LiAgPb2I6 [R3], at 4 GPa by DSH → computed band gap 3.5 eV
silicon dioxide [C222<sub>1</sub>, no. 20] by SCAN+rVV10 → computed band gap 6.2 eV [expt.: SiO2 (amorphous, fused silica): band gap 9.0 eV (298 K)]
Sn<sub>2</sub>CdAs<sub>2</sub> [R-3m, no. 166] by r²SCAN → computed band gap 0.0 eV
Ga<sub>2</sub>AgLiS<sub>4</sub> [I-42m, no. 121], +2.4% biaxial strain in the (001) plane, other dimensions held by HSE → computed band gap 2.3 eV